- SiC, Co migration by the interstitial mechanism, 4H, charge 0, unpaired electrons: 1: RPA+ on HSE06's orbitals (remark: this method missed its lab check) migration barrier (within the (0 0 1) plane) 1.95 eV
- SnGe3Te4 (Pmmm), (001) surface, ending in half a plane of GeTe over GeTe and SnTe: r²SCAN+rVV10 outer atoms move out from slab middle (Ge) -0.27 Å, outer atoms move out from slab middle (Te) -0.07 Å
- CsCl-type ThBi(1 0 0) surface, terminated by a half-occupied layer of Bi, with Th beneath: r²SCAN+rVV10 outer atoms move out from slab middle (Bi) -0.21 Å
- bixbyite Y$_{2}$O$_{3}$ (Ia$\bar{3}$, no. 206), Y-vacancy-assisted migration of Y-site Mg, charge state -4: r²SCAN (remark: The guest and the vacancy have formal charges of one sign, so they may repel, and be kept together only by the definition) migration barrier (in all three dimensions) 2.31 eV, top of the highest hop in which the guest moves 1.70 eV
- Ba$_{2}$HfSe$_{2}$S$_{2}$ (I4/mmm, no. 139), N dopant on a Se site, Δμ at the growth limit of lowest defect ΔH$_{f}$: r²SCAN+rVV10 with HSE06 band edges (remark: further charges may be stable) formation energy with Fermi level in mid gap 3.47 eV
- B6As (R-3m), Se on As's site, in the growth that favours it most: r²SCAN with HSE06 band edges (remark: further charges may be stable) formation energy with Fermi level at valence band top (charge +1) -1.47 eV, formation energy with Fermi level at valence band top (charge 0) 0.84 eV, formation energy with Fermi level at valence band top (charge -1) 4.48 eV
- ErBi$_{2}$O$_{4}$Br(1 0 2) surface (P4/mmm, no. 123), O-terminated, with O and Bi beneath: r²SCAN surface energy 0.6 J/m2
- Cd$_{x}$Zn$_{1-x}$SnAs$_{2}$ (x = 0.9) (I$\bar{4}$2d, no. 122), configurationally random alloy: r²SCAN+rVV10 mean nearest neighbour distances (Cd–As) 2.64 Å, mean nearest neighbour distances (Zn–As) 2.49 Å
- C$_{14}$H$_{9}$CuNO$_{5}$(1 0 0) surface (P2$_{1}$, no. 4), terminated by H (out of C$_{3}$H$_{3}$), with H (out of CH), 2 C (out of C$_{3}$H$_{2}$), H, CH$_{2}$ (out of C$_{3}$H$_{2}$), N, C, C (out of CH), C$_{3}$H$_{2}$ (out of C$_{3}$H$_{3}$) and C beneath: r²SCAN+rVV10 outer atoms move out from slab middle (H) 0.19 Å
- Sr$_{2}$BiV$_{3}$O$_{11}$ (P$\bar{1}$, no. 2), F dopant on an O site, on the 2i (0.08, 0.26, 0.97) site: r²SCAN with HSE06 band edges zero phonon line (hole capture at charge 0) 2.88 eV, relaxation energy (hole capture at charge 0) 1.25 eV, mean phonon energy (hole capture at charge 0) 65 meV, lower bound on the Huang Rhys factor (hole capture at charge 0) 19.3, classical barrier to nonradiative capture (hole capture at charge 0) 0.53 eV, emission peak if radiative (hole capture at charge 0) 1.63 eV
- Y$_{3}$Ag$_{2}$Al$_{7}$(10$\bar{1}$1) surface (R$\bar{3}$m, no. 166), Y-terminated, with Al beneath and, on the other side, Ag-terminated, with 2 Al beneath: r²SCAN mean surface energy 1.34 J/m², mean tensile surface stress averaged over directions 1.3 N/m
- Zr3Si0.75As0.25 (P42/n), random alloy: r²SCAN mean nearest neighbour distances (Zr–Si) 2.82 Å, mean nearest neighbour distances (Zr–As) 2.84 Å